DFT results

Ti(cyclo[CCHCHCHCH])(N(CH3)2)3 adsorbed on Al-terminated γ-TiAl(110) / optB88-vdW//rev-vdW-DF2 (remark: the same calculation in rev-vdW-DF2 missed its lab check) / E_form using solid Ti and CH4, NH3 and H2 gases as references: 7.96 eV
Al(CH3)2* + RuOF4* → Al(CH3)2F* + RuOF3* on Ru(0001) / harmonic transition-state theory on optB88-vdW//rev-vdW-DF2 (remark: the same calculation in rev-vdW-DF2 missed its lab check on barriers; no saddle, as the path falls straight to the products; a reactant or product has no intact minimum; further bonds break past the saddle) / log10(kf/s⁻¹) at 200 °C, per site at unit coverages: 13.0 / log10(kf/s⁻¹) at 300 °C, per site at unit coverages: 13.1 / log10(kf/s⁻¹) at 400 °C, per site at unit coverages: 13.1
monoclinic HfO2, Li_i / r²SCAN / Bader charge of the Li atom in charge state +1: 0.87 e
O₂Si≡Si• centre near the SiO2/Si(110) interface, 1.4 Å into the amorphous SiO2 from interface 1, total charge 0, reaction: Si• + NH3 → Si-NH2 + H / HSE06 + transition-state theory with a kT/h prefactor (remark: one path at one site in one model; the released atom ends up bonded, not free; an end point may not be fully relaxed; more than one step, with one saddle converged; not checked against measurements) / log10 of the forward rate constant (s⁻¹) from the ZPE-corrected barrier at 125 °C: 10.7 / log10 of the forward rate constant (s⁻¹) from the ZPE-corrected barrier at 400 °C: 11.8
amorphous SiO2 with 4.1 OH per nm², Cl atom (bonded to Nb; Cl-Nb 2.26 Å) of intact adsorbed NbCl5, coverage 0.69 per nm² / PBEsol ΔSCF on r2SCAN+rVV10 geometries (remark: its lab check passed, but had no case like this; one small patch, and a learned potential made the glass; the surface is metastable, as it has a lower form) / Cl 2p3/2 core ionization energy (relative to the vacuum level of the surface with no adsorbate, calibrated using one experimental peak): 205.00 eV
N2(ads) on Mo(111) / r2SCAN+rVV10//rev-vdW-DF2 (remark: the same calculation in rev-vdW-DF2 missed its lab check on binding energies) / harmonic Gibbs free energy of adsorption at 10 Pa and 200 °C: -0.38 eV / harmonic Gibbs free energy of adsorption at 10 Pa and 300 °C: -0.14 eV / harmonic Gibbs free energy of adsorption at 10 Pa and 400 °C: 0.11 eV
amorphous InGaZnO4 of low density (5.24 g/cm³), O atom (bonded to 1 Ga and 2 Zn; to 2 Ga and 2 Zn without the defect; 1.71 Å from the defect) at an O vacancy (charge 0; the missing O was bonded to 1 Ga and 2 Zn; nearest metals Ga at 1.6 Å, Zn at 1.7 Å, Zn at 2.1 Å, Zn at 2.9 Å and Ga at 3.0 Å) / LAK on r2SCAN geometries (remark: such values missed their lab check; a learned potential made the glass; includes a lasting rearrangement of the glass; the sign means little, as η is near 1) / ¹⁷O NMR quadrupolar coupling parameter C_Q: -4.01 MHz
elementary step CH3O* → HCHO* + H* at the Al/Rh-terminated (110) surface of RhAl / harmonic transition-state theory on rev-vdW-DF2 (remark: this method missed its lab check on barriers) / log₁₀ of the forward rate constant kf (s⁻¹) at 200 °C: 3.2 / log₁₀ of the forward rate constant kf (s⁻¹) at 300 °C: 4.8 / log₁₀ of the forward rate constant kf (s⁻¹) at 400 °C: 6.0 / base-10 logarithm of the per-site reverse rate constant in s⁻¹ at 300 °C and unit coverages: 7.3
Cl-terminated Si(100)-(2×1) (one Cl per dimer atom), I atom (bonded to Si of the surface) of reacted HfI4 (split into ClHfI3 (with Cl from the slab, with no bond to the surface) and I (on Si)), surface concentration Γ = 0.85 nm⁻² / HSE06 ΔSCF on r2SCAN+rVV10 geometries (remark: its lab check passed, but had no case like this; other products may be lower) / I 3d5/2 core ionization energy (relative to the vacuum level of the surface with no adsorbate, calibrated using one experimental peak): 625.05 eV
(EtCp)Ir(CHD)/O2/H2 thermal ALD process for Ir on Ir(111), doses: 10 Pa for 2 s then 100 Pa for 10 s then 100 Pa for 10 s, with 5 s purges, chd: 1,3-cyclohexadiene / a mean-field microkinetic model on optB88-vdW//rev-vdW-DF2 (worse than guessing on published processes) (remark: this model missed its lab check; the model has no sink for the precursor's carbon, so any that stays limits growth; no growth of Ir, with solid C favoured; that may be false, as this functional puts deposition too far uphill) / net Ir atom uptake per ALD cycle at 100 °C: 0.00 atoms/nm² / net Ir atom uptake per ALD cycle at 200 °C: 0.023 atoms/nm²
He/V_C-graphene (one He atom, single vacancy, free-standing sheet) / r2SCAN+rVV10 (remark: r2SCAN+rVV10 missed its lab check on the few such cases measured) / energy at the translocation transition state relative to the isolated gas species and membrane: 3.56 eV / E_ads (physisorption, negative = bound): -0.013 eV
β-Si3N4 (P63/m), B on Si's site next to interstitial H, net spin 1 μB at charge -1 and 0 μB at charge -2, in a metastable form at charge -2 / HISS (remark: one charge is never the lowest (negative U); it has rearranged away from the named sites; the pair isn't bound at some charges; such values missed their lab check) / E_rel (q = -1, from the q = -2 geometry): 2.41 eV / E_rel (q = -2, from the q = -1 geometry): 1.73 eV
a-InGaO (In:Ga = 1:1), mean spectrum of 32 random O atoms, defect-free, 1 eV broadening, energy axis calibrated against the measured ZnO peak / r2SCAN with a full core hole (remark: not checked against measurements; a learned potential made the glass) / peak absorption cross section at the oxygen K edge (1st peak out of 2): 0.91 Mb / O K-edge XAS peak cross-section (peak 2 of 2): 0.78 Mb
reaction CO(OH)2(g) + e⁻ → HOCO2(g) + H⁻(g), parent molecule: carbonic acid / r2SCAN-D4//ωB97X-D3(BJ) (remark: not checked against measurements) / thermodynamic threshold (T = 0 K): 3.59 eV
gas-phase ion-pair formation e⁻ + GeMe3(OMe) → GeMe3⁺ + OCH3⁻ + e⁻ / ωB97M-V//ωB97X-D3(BJ) (remark: not checked against measurements) / thermodynamic threshold (T = 0 K): 8.74 eV
wurtzite AlN (P63mc), Sr on Al's site / DD-RSH-CAM / nearest-neighbour distance dNN of Sr (neighbour: N), charge +2: 2.26 Å / off-centre displacement of the Sr atom at charge +2: 0.12 Å / nearest-neighbour distance dNN of Sr (neighbour: N), charge +1: 2.29 Å / off-centre displacement of the Sr atom at charge +1: 0.16 Å / nearest-neighbour distance dNN of Sr (neighbour: N), charge 0: 2.27 Å / off-centre displacement of the Sr atom at charge 0: 0.15 Å
clean (100)-oriented TiN surface, reaction [C4H10N]* + Ru(tmm)(CO)3 → [C4H10N]Ru(tmm)(CO)2* + CO (Ru(tmm)(CO)3 = tricarbonyl(trimethylenemethane)ruthenium) at a full inhibitor layer of butylamine (bound by BuNH2 → C4H10N* + ½ H2; 5.6 per nm²), less one molecule per cell,, at a gas pressure of 10 Pa, in a 1.78 nm² simulation cell / transition-state theory on rev-vdW-DF2//r2SCAN+rVV10 (remark: not checked against measurements; a higher saddle may lie on the way; a spectator ligand has slipped on or left its metal; an unconfirmed saddle; its electronic state is in doubt; the separated products may be too high; with estimated vibrations) / log10 of the site-normalized net reaction rate in s⁻¹ at 150 °C, with competing channels neglected: -26.1 / log10 of the site-normalized net reaction rate in s⁻¹ at 250 °C, with competing channels neglected: -21.6 / log10 of the site-normalized net reaction rate in s⁻¹ at 350 °C, with competing channels neglected: -18.6
zincblende Ge0.5Si0.5, ordered structure model / r2SCAN + Boltzmann transport (3- and 4-phonon and isotope scattering) (remark: not checked against measurements; the real, disordered material conducts heat much less well) / thermal conductivity (lattice part, 200 K): 193 W m⁻¹ K⁻¹ / thermal conductivity (lattice part, 300 K): 128 W m⁻¹ K⁻¹ / thermal conductivity (lattice part, 400 K): 95.1 W m⁻¹ K⁻¹ / thermal conductivity (lattice part, 600 K): 61.2 W m⁻¹ K⁻¹
S substituting for Ru at the coincidence interface of RuAl(110) with Ti(0001), one solute atom per 1.26 nm², matched at 10:18 surface cells, rotated by 5.3°, Ti strained by -2.2% and -4.2% / r²SCAN (remark: not checked against measurements; an idealized interface, with no sites tried inside the Ti; the conductor would break within itself first) / free-surface segregation energy from a substitutional site in bulk RuAl (negative if bound) (solute on the Ti fracture surface): -4.58 eV
w-GaN:Sc with Sc at 45.8% of cation sites, 0 GPa, one Ga26Sc22N48 quasirandom supercell, spatially uniform +P to −P switching through P6_3/mmc / r²SCAN (remark: the same calculation in r2SCAN+rVV10 missed its lab check; real films switch at far lower fields) / homogeneous-switching coercive field from the path's steepest slope, forward: 11.8 MV/cm / intrinsic switching field from the maximum slope of the energy path, backward: 12.0 MV/cm
the gas-phase dissociative electron attachment e⁻ + InMe(Me-amd) → InMe + Me-amd⁻, Me-amd: N,N'-dimethylacetamidinato / B2GP-PLYP-D3(BJ)//ωB97X-D3(BJ) (remark: not checked against measurements) / thermodynamic threshold (T = 0 K): 0.28 eV
gas-phase EI fragmentation BH(OH)2 + e⁻ → [B(OH)2]⁺ + H + 2e⁻ / ωB97M-V//ωB97X-D3(BJ) (remark: not checked against measurements) / thermodynamic threshold (T = 0 K): 11.19 eV
4H-SiC (P63mc, #186), (O_i–C_i) defect complex, 4H polytype, +2 charge state, C site with 4 Si neighbors at 1.88–1.90 Å / r²SCAN / q_Bader(C) for one atom 1.0 Å from the defect center: -0.72 e / q_Bader(C) for one atom 1.1 Å from the defect center: -0.81 e / q_Bader(Si) for one atom 1.4 Å from the defect center: 2.86 e / q_Bader(C) for one atom 2.5 Å from the defect center: -1.60 e / average net Bader charge of 2 silicon atoms at a distance of 2.5 Å from the defect centre: 2.75 e / average net Bader charge of 2 carbon atoms at a distance of 2.6 Å from the defect centre: -2.74 e
the reaction SiI* + H* → HI* + Si* on Si-terminated hexagonal MoSi2(10-11) / harmonic transition-state theory on RPBE//rev-vdW-DF2 (remark: no saddle was found on the path) / log10(kf/s⁻¹) at 200 °C, per site at unit coverages: -2.6 / log10(kf/s⁻¹) at 300 °C, per site at unit coverages: 0.5 / log10(kf/s⁻¹) at 400 °C, per site at unit coverages: 2.6 / base-10 logarithm of the per-site reverse rate constant in s⁻¹ at 300 °C and unit coverages: 10.5